DFT results

1. Ca4H5Si3B5O20 (P1, No. 1): r²SCAN mean Bader charge on calcium atoms 1.65 e, mean Bader charge on hydrogen atoms 0.60 e, mean Bader charge on silicon atoms 3.32 e, mean Bader charge on boron atoms 2.43 e, mean Bader charge on oxygen atoms -1.59 e
2. Mg-Pd-Ga compound Mg4PdGa3 (Pmm2, No. 25): r²SCAN mean Bader charge on magnesium atoms 1.53 e, mean Bader charge on palladium atoms -2.00 e, mean Bader charge on gallium atoms -1.37 e
3. Tl2(IO3)3 (P-1): r²SCAN mean Bader charge on thallium atoms 1.07 e, mean Bader charge on iodine atoms 2.69 e, mean Bader charge on oxygen atoms -1.14 e
4. YAsSe (Pnma): r²SCAN mean Bader charge on yttrium atoms 1.89 e, mean Bader charge on arsenic atoms -0.59 e, mean Bader charge on selenium atoms -1.30 e